{"formula": "orthorhombic Ag3Sn", "case": "(100) slab, slab thickness = 4.8 Å", "xc": "r2SCAN", "remark": "doubtful: the k-mesh, or the interpolation on it, may be too coarse", "average DOS within approximately ±0.2 eV of the Fermi level [states/eV per atom]": 0.437}